| Compound | Symmetry | Case | Theory | Result |
|---|---|---|---|---|
| perovskite LaYO$_{3}$ | - | neutral vacant O site (Vac$_{O}$), site 8d at 0.19 0.57 0.69, O-rich | DFT (r2SCAN) | E$_{f}$ (unrelaxed) 6.97 eV; variation of the total magnetic moment 0.0 μB |
| Al$_{11}$O$_{15}$N | #1 | neutral vacant O site (Vac$_{O}$), site 1a at 0.04 0.49 0.23, O-rich | DFT (r2SCAN) | E$_{f}$ (unrelaxed) 7.17 eV; variation of the total magnetic moment 0.0 μB |
| ordered inverse spinel Mg$_{2}$TiO$_{4}$ | - | neutral vacant Mg site (Vac$_{Mg}$), site 4a at 0 0.25 0, Mg-rich | DFT (r2SCAN) | E$_{f}$ (unrelaxed) 10.10 eV; variation of the total magnetic moment 2 μB |
| LaSc$_{5}$Zn$_{4}$ | #123 | neutral vacant La site (Vac$_{La}$), La-rich | DFT (r2SCAN) | E$_{f}$ (unrelaxed) 1.79 eV; variation of the total magnetic moment 0.0 μB |
| UCu$_{4}$Al$_{8}$ | #139 | neutral vacant Cu site (Vac$_{Cu}$), Cu-rich | DFT (r2SCAN) | E$_{f}$ (unrelaxed) 1.15 eV; variation of the total magnetic moment 0.0 μB |
| ZrIn3 | I4/mmm | neutral Zr vacancy, Zr-rich | DFT (r2SCAN) | E$_{f}$ (unrelaxed) 1.64 eV; variation of the total magnetic moment 0.0 μB |
| Cu$_{2}$Ge | #189 | neutral vacant Ge site (Vac$_{Ge}$), site 2d at 1/3 2/3 0.5, Ge-rich | DFT (r2SCAN) | E$_{f}$ (unrelaxed) 0.34 eV; variation of the total magnetic moment 0.0 μB |
| Mo2SeS3 | P3m1 | neutral Mo vacancy, site 1b at 1/3 2/3 0.49, Mo-rich | r2SCAN+rVV10 | E$_{f}$ (unrelaxed) 6.88 eV; variation of the total magnetic moment 0.0 μB |
| A15 Ti$_{3}$Au | - | neutral vacant Au site (Vac$_{Au}$), Au-rich | DFT (r2SCAN) | E$_{f}$ (unrelaxed) 4.64 eV; variation of the total magnetic moment 0.0 μB |
| BiGaTeO6 | P312 | neutral Ga vacancy, Ga-rich | DFT (r2SCAN) | E$_{f}$ (unrelaxed) 10.39 eV; variation of the total magnetic moment 1 μB |
| Ni3In2Se2 | R-3m | neutral Se vacancy, Se-rich | DFT (r2SCAN) | E$_{f}$ (unrelaxed) 2.59 eV |
| LaIr2Zn2 | P4/mmm | neutral La vacancy, La-rich | DFT (r2SCAN) | E$_{f}$ (unrelaxed) 5.47 eV; variation of the total magnetic moment 0.0 μB |
| chalcopyrite CuInTe$_{2}$ | - | neutral vacant Cu site (Vac$_{Cu}$), Cu-rich | r2SCAN+rVV10 | E$_{f}$ (unrelaxed) 0.29 eV |
| LaScSi | #139 | neutral vacant Sc site (Vac$_{Sc}$), Sc-rich | DFT (r2SCAN) | E$_{f}$ (unrelaxed) 2.37 eV; variation of the total magnetic moment -3.2 μB |
| La3CuGeS7 | P63 | neutral S vacancy, site 6c at 0.11 0.59 0.73, S-rich | DFT (r2SCAN) | E$_{f}$ (unrelaxed) 2.70 eV; variation of the total magnetic moment 0.0 μB |
| ScCu$_{4}$In | #216 | neutral vacant Sc site (Vac$_{Sc}$), Sc-rich | DFT (r2SCAN) | E$_{f}$ (unrelaxed) 2.95 eV; variation of the total magnetic moment 0.0 μB |